Calculated properties

Calculations on vacancy-compensated K-doped Hf₀.₅Zr₀.₅O₂ in the antipolar Pbca structure, 6.25% K on cation sites, 4.69% V_O on O sites (fully relaxed Hf₁₅Zr₁₅K₂O₆₁ supercell, one special quasi-random structure) with r²SCAN+rVV10 yield an average effective coordination number of K of 6.3, a mean bond length at K sites of 2.590 Å, an average effective coordination number of Hf of 6.6, a mean bond length at Hf sites of 2.122 Å, an average effective coordination number of Zr of 6.4 and a mean bond length at Zr sites of 2.136 Å.